We ran rVV10 on monoclinic N2S3O2 (space group C2/c) (under 6 GPa pressure) (remark: without LO-TO splitting) and found that its top optical phonon is 1120 cm-1.
We ran DFT-PBEsol on tetragonal MgNi2Al (space group P4/mmm) (+2.25% [110] uniaxial strain, lateral dimensions fixed) (remark: without LO-TO splitting) and found that its top optical phonon is 320 cm-1.